Simulation summary

Formula; Space group; Theory; Conduction-band effective mass [m_e]
ScZnInO4 (scandium zinc indium oxide); R3m; DFT-PBEsol; 0.26